First-principles data

Zr(Y) (8-fold site) in GaPd2Y3 (P4/mmm) (1 in 12) was studied in PET-OMAD-S (machine-learned potential), where its substitutional energy equals 0.7 eV.
Sb(As) in a sheet of AsP (1 in 16) was studied in HISS, where its calculated width of the largest electronic gap close to E_F equals 2.746 eV and its calculated E_gap (HOMO-LUMO) equals 2.746 eV.
Li substituting for Ge in ZrGeO4 (I41/a) (1 in 10) was studied in r2SCAN, where its lattice parameter a equals 4.893 Å, its unit-cell edge length c equals 10.56 Å, its average bond length at the dopant site (4 nearest neighbors) equals 1.893 Å and its relative change in mean atomic volume equals 0.525 %.
Within HSE06, the (11-20) facet of PtRbO6I (P312) (5.2 Å film) is found to have a calculated E_g (direct) of 2.889 eV.
The (001) facet of PbLiCsSe2 (C2/m) (9.8 Å film) was studied in HSE06, where its average nearest-neighbor distance ⟨d_NN⟩ equals 2.817 Å, its separation of the film's two opposite outermost atomic planes equals 6.228 Å and its minimum atomic pair distance r_min equals 2.584 Å.
A two-dimensional crystal of W2NbS3Te3 (Cm) (2 layers) was studied in rev-vdW-DF2 (remark: doubtful), where its E_vac − E_F equals 5.0 eV.
Bi7Hf4Sb (I-42m) was studied in PBEsol, where its mixing energy relative to HfSb2 and HfBi2 in the P4/nmm structure equals -3.662 meV/atom.
Hf(Y) (5-fold site) in Y4C5 (Pbam) (1 in 16) was studied in rev-vdW-DF2 (remark: doubtful: the cells may differ in a second way, such as a distortion that only some of them made, so their differences needn't come from the stated change), where its electronic DOS in a window of about ±0.4 eV centered on the Fermi energy equals 0.309 states/eV per atom.
Pb substituting for Sn in Sc3BSn (R-3m) (1 in 7) was studied in LDA, where its calculated E_gap (HOMO-LUMO) equals 0.000 eV.
Within r2SCAN, Au substituting for Pt in Ru5Pt4 (I4/mmm) (1 in 12) is found to have a lattice parameter a of 8.193 Å, a unit-cell edge length c of 3.845 Å, an average bond length at the dopant site (12 nearest neighbors) of 2.775 Å and a relative change in mean atomic volume of 0.526 %.
Within WC, SrAg2S2 (P-3m1) is found to have a calculated width of the largest electronic gap close to E_F of 0.648 eV and a calculated E_gap (HOMO-LUMO) of 0.648 eV.
The (11-20) facet of NiMnF6 (R-3) (4.9 Å film) was studied in PBEsol, where its electron affinity χ equals 7.8 eV.
MgP4 (P2_1/c) was studied in r2SCANh, where its calculated band gap equals 1.3 eV.
Within PBEsol, BiZnZr6Sb (P-6) is found to have an electronic DOS in a window of about ±0.4 eV centered on the Fermi energy of 0.737 states/eV per atom and a mixing energy relative to Zr6ZnSb2 and Zr6ZnBi2 in the P-62m structure of -0.065 meV/atom.
ordered AgAl0.5Ga0.5S0.5Se1.5 (P1) was studied in PBEsol, where its reciprocal of the direction-averaged inverse hole effective mass equals 0.302 m0, its polycrystalline shear modulus in the Voigt-Reuss-Hill approximation equals 17.74 GPa, its aggregate Young's modulus Y (VRH) equals 47.62 GPa, its highest zone-center phonon frequency of the computed cell equals 403.3 cm-1, its median photon energy of the optical transitions equals 4.683 eV and its mixing energy relative to Ag2Al2SSe3 and Ag2Ga2SSe3 in the C2 structure equals 1.374 meV/atom.
CaLaSe2 (I41/amd) was studied in PBEsol, where its formation enthalpy equals -2.0 eV/atom.